Computed values

According to r2SCAN+rVV10, SrHfN2 (P63/mmc) has an average electron effective mass of 0.32 m_e.

At the DFT-r2SCAN level, cadmium tetraphosphide (P2₁/c) shows an average electron effective mass of 0.55 m_e.

According to DFT-r2SCAN, cubic PMW has an average electron effective mass of 1.23 m_e.

According to DFT-r2SCAN, NaZn3ScO5 (P3m1) has an average electron effective mass of 0.35 m_e.

According to r2SCAN+rVV10, S2Br2 (Aea2) has an average electron effective mass of 3.46 m_e.

According to DFT-r2SCAN, InGa11B4O24 (Pm) has an average electron effective mass of 0.34 m_e.

At the DFT-r2SCAN level, barium hydride iodide (P4/nmm) shows an average electron effective mass of 0.47 m_e.

According to DFT-r2SCAN, Ba₃SnSe₃S (R3m) has an average electron effective mass of 0.30 m_e.

At the r2SCAN+D4 level, HfAsI (Pmmn) shows an average electron effective mass of 0.88 m_e.

At the r2SCAN+U level, Ni₂CrSbO₆ (R3) shows an average electron effective mass of 0.45 m_e.

At the r2SCAN+rVV10 level, CsCu2Cl3 (Cmcm) shows an average electron effective mass of 0.45 m_e.

At the r2SCAN+rVV10 level, vacancy-ordered double perovskite cesium hexabromohafnate (Fm3̄m) shows an average electron effective mass of 1.77 m_e.

According to DFT-r2SCAN, Mn2ThSe4 (I422) has an average electron effective mass of 1.25 m_e.

According to DFT-r2SCAN, K₂AgSb (Cmcm) has an average electron effective mass of 0.42 m_e.

At the DFT-r2SCAN level, Sr3PbO4 (Fmm2) shows an average electron effective mass of 1.03 m_e.